Simulation summary

HISS gives H_O in a-SnZnO (Sn:Zn = 2:1) (mean of the values at the individual sites) (remark: a learned potential made the glass; not checked against measurements) a reaction energy per H of filling the vacancy from H2 gas (negative if favourable) (charge 0 when empty and +1 when filled, Fermi level at the conduction band minimum) of -0.54 eV and a reaction energy per H of filling the vacancy from H2 gas (negative if favourable) (charge +2 when empty and +1 when filled, Fermi level at the conduction band minimum) of -0.83 eV.

HSE06 hybrid DFT predicts that one H substituting for O in amorphous In-Si-Zn oxide (In:Si:Zn = 3:1:2) (mean of the values at the individual sites) (remark: a learned potential made the glass; not checked against measurements) has a reaction energy per H of filling the vacancy from H2 gas (negative if favourable) (charge 0 when empty and +1 when filled, Fermi level at the conduction band minimum) of -0.23 eV and a reaction energy per H of filling the vacancy from H2 gas (negative if favourable) (charge +2 when empty and +1 when filled, Fermi level at the conduction band minimum) of -0.50 eV.

HSE06 hybrid DFT predicts that an O vacancy holding one H in amorphous Ga-Sn oxide (Ga:Sn = 1:1) (mean over sites) (remark: a learned potential made the glass; not checked against measurements) has a reaction energy per H of filling the vacancy from H2 gas (negative if favourable) (charge 0 when empty and +1 when filled, Fermi level at the conduction band minimum) of -0.22 eV and a reaction energy per H of filling the vacancy from H2 gas (negative if favourable) (charge +2 when empty and +1 when filled, Fermi level at the conduction band minimum) of -0.48 eV.